First-principles data

BaBi2In3 (space group C2/m), (001) slab, 7.9 Å thick film
functional: HSE06
work function Φ: 2.9 eV

chalcopyrite zinc silicon arsenide (space group I-42d), Sn_Si, 1 out of 8
functional: PBEsol
median photon energy hν for optical transitions: 3.624 eV